DFT results

OFR2 run on HfAu2 (I4/mmm, no. 139) finished: magnetic moment = 0.00 μB per atom
Boltzmann equation in r2SCAN, with Ge's mass set to 28.1 run on B20 RuGe, temperature: 300, mass of: Ge, mass: 28.1 finished: share of the lattice thermal conductivity that is tunnelling between modes at 300 K by the Boltzmann equation in r2SCAN, with one element's mass changed = 0.87 %, share of the heat-carrying phonons' scattering that is by four-phonon collisions at 300 K by the Boltzmann equation in r2SCAN, with one element's mass changed = 4.6 %, free path beyond which half of the heat is carried at 300 K by the Boltzmann equation in r2SCAN, with one element's mass changed = 56.6 nm, lattice thermal conductivity along a at 300 K by the Boltzmann equation in r2SCAN, with one element's mass changed = 12.16 W/(m K), lattice thermal conductivity along b at 300 K by the Boltzmann equation in r2SCAN, with one element's mass changed = 12.16 W/(m K), lattice thermal conductivity along c at 300 K by the Boltzmann equation in r2SCAN, with one element's mass changed = 12.16 W/(m K)
r2SCAN, with independent particles run on Cu2HgGeSe3S (Cm, no. 8) finished: film's extinction coefficient k at 365 nm = 1.12, film's refractive index n at 365 nm = 3.07
at 0 K, r2SCAN run on Cu2GaBS4 (I-4, no. 82) finished: largest clamped Pockels coefficient r = 2.15 pm/V, largest clamped n³r over the permittivity along the field = 4.66 pm/V, clamped n³r in the best direction = 44.2 pm/V
HSE run on PbAl2O4 (lead aluminate) (Ama2, no. 40) finished: calculated band gap = 5.32 eV
r2SCAN, intrinsic part, bands filled at 300 K run on Pd2Au2Al (I4/mmm, no. 139) finished: spin Hall conductivity in r2SCAN with the spin along its own flow = 40 ħ/e S/cm, spin Hall conductivity in r2SCAN = 161 ħ/e S/cm
HSE run on SiO2 (silica) (I-42d, no. 122) finished: lattice thermal conductivity along a at 300 K by the Boltzmann equation in HSE06 = 8.72 W/(m K), lattice thermal conductivity along b at 300 K by the Boltzmann equation in HSE06 = 8.72 W/(m K), lattice thermal conductivity along c at 300 K by the Boltzmann equation in HSE06 = 8.37 W/(m K), free path beyond which half of the heat is carried at 300 K by the Boltzmann equation in HSE06 = 6.6 nm, mean lattice thermal conductivity with one isotope of each element at 300 K by the Boltzmann equation in HSE06 = 8.62 W/(m K), share of the heat-carrying phonons' scattering that is by four-phonon collisions at 300 K by the Boltzmann equation in HSE06 = 33.2 %; vs measured: SiO2 (low quartz, P3121): thermal conductivity 10.4 W/(m K) (single crystal, along c, 298 K); SiO2 (quartz, P3121): thermal conductivity 0.0621 W/(cm K) (single crystal, in the basal plane, 300 K, recommended values, high purity)
r2SCAN+rVV10 with the gap of HSE06, with independent particles run on BiSbTe3 (R3m) finished: film's extinction coefficient k at 193 nm = 1.12, film's refractive index n at 193 nm = 1.20